Computed values

clean Si(001)-2×1, calculated in a cell of four dimers, neutral Ga atom on Si's site, 1.18 nm² cell by r2SCAN+rVV10 => mean Ga–host bond length ⟨d⟩ at a site in the outermost atomic layer 2.38 angstrom, mean distance from Ga in the second atomic layer to its bonded host neighbours 2.41 angstrom, mean length of the Ga atom's bonds to the host (in the third atomic layer (between the dimer rows)) 2.40 Å, mean length of the Ga atom's bonds to the host (in the third atomic layer (under a dimer row)) 2.55 Å, mean length of the Ga atom's bonds to the host (in the fourth atomic layer (between the dimer rows)) 2.40 Å, mean length of the Ga atom's bonds to the host (in the fourth atomic layer (under a dimer row)) 2.42 Å